Simulation summary

gaseous Ni(NH2), name: amidonickel / ωB97X-D3(BJ) / Ni–N interatomic distance: 1.764 Å
F occupying the oxygen site in amorphous 1:1:2 In-Ga-Zn oxide, O site, original bond lengths Zn–O 1.98 Å, In–O 2.11 Å, Zn–O 2.13 Å, In–O 2.21 Å, EF at the CBM, referenced to ½F2 and ½O2 / HSE06 hybrid DFT (remark: a learned potential made the glass; not checked against measurements; one site in one model) / charged-state formation energy (q = +1): -0.68 eV / charged-state formation energy (q = -1): 1.45 eV
gaseous PdCl2(PMe3), name: dichloro(trimethylphosphine)palladium / binary-encounter-Bethe (BEB) theory on Hartree-Fock orbitals with an ωB97M-V threshold (remark: not checked against measurements; Hartree-Fock's electronic state may differ from DFT's) / electron-impact TICS at 70 eV: 22.5 Å² / electron-impact TICS at 100 eV: 22.0 Å² / electron-impact TICS at 200 eV: 17.6 Å² / electron-impact TICS at 500 eV: 10.4 Å² / electron-impact TICS at 1000 eV: 6.29 Å²
fluorinated MgO(111), with 13.1 bridging F per nm² / r2SCAN on r2SCAN+rVV10 geometries / high-frequency dielectric constant along the surface normal at the centre of a thin slab: 2.8